Calculated properties

Q: What does r2SCAN+rVV10 give for a surface Zr atom (bonded to 6 O, and to N of the adsorbate; 0.9 Å below the adsorbate-free surface's top heavy atom; one of 2 alike) beside intact adsorbed Hf(NMe2)4 on bare m-ZrO2(-111) surface (adsorbate coverage of 0.75 per nm²)?
A: The length of the shortest zirconium–oxygen bond is 2.07 angstrom, the d_max(Zr–O) is 2.39 angstrom and the zirconium–nitrogen bond distance to the adsorbate is 2.31 angstrom.